Simulation summary

1. Ba-Au-Bi compound BaAu3Bi3 (P6_3/m), (0001) slab, 7.2-Å-thick slab: r²SCAN theoretical VBM–CBM gap 0.23 eV
2. Sc4SnBiN2 (scandium tin bismuth nitride) (P-6m2), Sn(Sc)[0] (site 1 of 2), 32-atom cell, μi = μi(pure element): r²SCAN defect formation enthalpy ΔHf 4.42 eV
3. TaPtSi (tantalum platinum silicide) (Pnma): OFR2 (remark: doubtful: it includes the strain energy of another functional's geometry) heat of formation -0.70 eV/atom
4. Nb-V-Ni compound Nb5VNi2 (P-4m2): HSE06 electronic density of states near the Fermi level (within about 0.4 eV) 0.841 states/eV per atom, V3Ni–Nb3Ni mixing energy (Pm-3n endmembers as reference) 30.20 meV atom⁻¹
5. LiRuO3 (lithium ruthenium oxide) (Pnma): r2SCAN+D3(BJ)-ATM heat of formation -1.42 eV/atom
6. RhPdIn2 (P4/mmm), neutral Pd-on-In antisite, 32-atom cell: r²SCAN mean radial shift ⟨Δr⟩ of the defect's first neighbours (negative if inward) -0.009 Å, maximum change in position of a host atom 0.153 Å
7. Ca-Ag-Cu compound CaAgCu4 (F-43m), V(Cu)[0], 24-atom supercell: HSE03 electronic density of states near the Fermi level (within about 0.4 eV) 0.312 states/eV per atom
8. V-Ni-Ga compound VNiGa (P6_3/mmc): MACE-MPA-0 (machine-learned potential) (remark: without LO-TO splitting) top zone-centre optical mode 229 cm-1
9. ruthenium(VI) oxide (P6_322), (11-20) slab, 11.8-Å-thick slab: TM electron work function 6.53 eV
10. Hf2As (hafnium arsenide) (P31m), Pb(As) (site 1 of 2), 1/9 substitution: optPBE-vdW substitution energy 2.82 eV
11. CoCr2Se4 (C2/m): HISS theoretical VBM–CBM gap 0.00 eV
12. Ti2InN (titanium indium nitride) (R3m), C(N), 1/7 substitution: r²SCAN lattice parameter a 3.076 Å, unit-cell parameter c 21.13 Å, mean distance between the dopant and its 6 nearest neighbours 2.112 Å, volume change per atom 0.794 %
13. Rb4K2Fe2O5 (Cm), neutral O vacancy (site 2 of 3), 26-atom cell: r²SCAN largest atomic spin magnetic moment 3.248 μ_B
14. Y4Ru3Rh (P4/mmm), neutral Rh vacancy, 32-atom cell, from the pure elements: SevenNet-l3i5 (machine-learned potential) defect formation enthalpy ΔHf 1.51 eV
15. Ti-Co-Ni-Cu compound TiCoNiCu (P4mm), (110) slab, 6.3-Å-thick slab: LDA electron work function 4.94 eV
16. MnAs2F12 (P-1), nanosheet, 1L nanosheet: LDA+U energy of cleavage 0.32 J/m2